According to r2SCAN, a Si dangling bond (backed by one Ge, one O and one Si) with added O near the interface of HfO2/SiO2 on Si0.75Ge0.25(001) strained to Si (0.6 Å from interface 1 into the Si$_{0.75}$Ge$_{0.25}$, whose upper (001) face abuts SiO$_{2}$) (remark: one site in one model; one charge is only metastable; a lower structure may be missing; the passivant also bonds to other atoms; the same calculation in HSE06 missed its lab check) has a thermodynamic charge-state transition energy (0/-1) from the valence band top of Si$_{0.75}$Ge$_{0.25}$ of -0.37 eV. At the HSE06 level, H_i near the SiO$_{2}$/Si$_{0.75}$Ge$_{0.25}$(110) interface, Si$_{0.75}$Ge$_{0.25}$ strained to Si (distance to interface 2 = 5.2 Å, in a-SiO$_{2}$, CN(O) = 1 at q = +1, CN(Si) = 1 at q = -1) (remark: one site in one model; a metastable level; this method missed its lab check) shows a thermodynamic charge-state transition energy (0/-1) from the valence band top of Si$_{0.75}$Ge$_{0.25}$ of 0.38 eV, a trap level (0/-1) below E$_{C}$ of Si$_{0.75}$Ge$_{0.25}$ of 0.52 eV, a thermodynamic transition level ε(0/-1) relative to the valence band maximum of amorphous SiO$_{2}$ of 4.24 eV and a thermodynamic transition level (0/-1), energy below the conduction band minimum of amorphous SiO$_{2}$ of 3.23 eV. According to HSE06, interstitial H near the interface of pseudomorphic Si on Si0.75Ge0.25(001) (1.3 Å into the Si from interface 1, bonded to 2 Si at charge +1, bonded to 1 Si at charge -1) (remark: one site in one model; a metastable level; this method missed its lab check) has a thermodynamic charge-state transition energy (+1/0) from the valence band top of Si$_{0.75}$Ge$_{0.25}$ of 0.70 eV, a trap level (+1/0) below E$_{C}$ of Si$_{0.75}$Ge$_{0.25}$ of 0.31 eV, an energy of the +1/0 charge transition level above the valence-band maximum of silicon of 0.87 eV, a trap depth below the Si conduction band, +1/0 transition of 0.12 eV, a thermodynamic charge-state transition energy (0/-1) from the valence band top of Si$_{0.75}$Ge$_{0.25}$ of 0.46 eV and a trap level (0/-1) below E$_{C}$ of Si$_{0.75}$Ge$_{0.25}$ of 0.54 eV.